Computed values

| Formula | Space group | Case | Theory | Theoretical smallest direct gap [eV] |
|---|---|---|---|---|
| Cs2 O2 Pb1 | P-1 | - | GGA-PBEsol | 1.812 |
| α-ThCl4(110) slab | - | 9.1 Å film | HISS+SOC | 6.299 |